With r2SCAN + harmonic transition-state theory, we obtain for P$_{\mathrm{i}}$ diffusion in RuAl (Pm-3m, #221) (p(PH$_3$) = p(H$_2$) = 1 bar, assuming a dilute solution and no compound formation) (remark: not checked against measurements) a log10 permeability in atoms/(m·s) at 100 °C of -18.8, a log10 permeability in atoms/(m·s) at 400 °C of -0.2 and a log10 permeability in atoms/(m·s) at 800 °C of 8.5.
Calculations on S$_{\mathrm{i}}$ diffusion in NiSi (Pnma, #62) (S on the Ni site with that atom kicked out in the ground state, along the fastest diffusion direction, [010], H$_2$S and H$_2$ at 1 bar each, assuming a dilute solution and no compound formation) with PBEsol + harmonic transition-state theory on rescaled r2SCAN geometries and vibrations (remark: not checked against measurements; the small cell strains the saddle, raising its energy; the barrier within one plane is at rougher settings; one saddle of the network is mostly a move of host atoms, with an assumed prefactor; an unconverged hop may be higher; a lower path may have been missed) yield a log10 permeability in atoms/(m·s) at 100 °C of -45.5, a log10 permeability in atoms/(m·s) at 400 °C of -16.7 and a log10 permeability in atoms/(m·s) at 800 °C of -3.2.
Calculations on N$_{\mathrm{i}}$ diffusion in TiSi$_2$ (Fddd, #70) (a < b < c setting, along [010], where transport is fastest, in 1 bar N$_2$, extrapolated from the dilute limit with compound formation ignored) with r2SCAN+rVV10 + harmonic transition-state theory on rescaled r2SCAN geometries and vibrations (remark: not checked against measurements) yield a log10 permeability in atoms/(m·s) at 100 °C of -1.9, a log10 permeability in atoms/(m·s) at 400 °C of 6.9 and a log10 permeability in atoms/(m·s) at 800 °C of 11.1.
Calculations on C migration by the interstitial mechanism in Ir (Fm-3m) (under 1 bar each of CH4 and H2, as if the solution stayed dilute and no compound formed) with PBEsol + harmonic transition-state theory on rescaled r2SCAN geometries and vibrations (remark: the same calculation in r2SCAN missed its lab check on diffusivities) yield a log10 permeability in atoms/(m·s) at 100 °C of -44.2, a log10 permeability in atoms/(m·s) at 400 °C of -12.1 and a log10 permeability in atoms/(m·s) at 800 °C of 3.0.